{"compound": "Be2CuAg3Si2Se8", "space_group": "P-4, No. 81", "system": "donors: 10, acceptors: 10, bias: 0.3", "method": "HSE06 with spin-orbit coupling, on the junction's k-mesh", "calculated band gap of the junction material with spin-orbit coupling [eV]": 2.41}
{"compound": "GaMgSbSe", "space_group": "Pmn21, No. 31", "system": "donors: 5, acceptors: 5, bias: 0.3", "method": "HSE06 with spin-orbit coupling, on the junction's k-mesh", "calculated band gap of the junction material with spin-orbit coupling [eV]": 1.58}
{"compound": "GaInTeSe", "space_group": "R3m, No. 160", "system": "donors: 5, acceptors: 5, bias: 0.3", "method": "HSE06 with spin-orbit coupling, on the junction's k-mesh", "calculated band gap of the junction material with spin-orbit coupling [eV]": 1.29}
{"compound": "ZnGa4As4S", "space_group": "Imm2", "system": "donors: 5, acceptors: 5, bias: 0.3", "method": "HSE06 with spin-orbit coupling, on the junction's k-mesh", "calculated band gap of the junction material with spin-orbit coupling [eV]": 1.49}
{"compound": "Zn2GaSbSe2", "space_group": "Imm2", "system": "donors: 5, acceptors: 5, bias: 0.3", "method": "HSE06 with spin-orbit coupling, on the junction's k-mesh", "calculated band gap of the junction material with spin-orbit coupling [eV]": 1.42}
{"compound": "BeZnCuAg3Si2Se7S", "space_group": "P1, No. 1", "system": "donors: 10, acceptors: 10, bias: 0.3", "method": "HSE06 with spin-orbit coupling, on the junction's k-mesh", "calculated band gap of the junction material with spin-orbit coupling [eV]": 2.25}
{"compound": "Ga2In2GeSiAs4", "space_group": "Imm2, No. 44", "system": "donors: 10, acceptors: 10, bias: 0.3", "method": "HSE06 with spin-orbit coupling, on the junction's k-mesh", "calculated band gap of the junction material with spin-orbit coupling [eV]": 0.87}
{"compound": "In2SeS", "space_group": "R3m, No. 160", "system": "donors: 5, acceptors: 5, bias: 0.3", "method": "HSE06 with spin-orbit coupling, on the junction's k-mesh", "calculated band gap of the junction material with spin-orbit coupling [eV]": 1.46}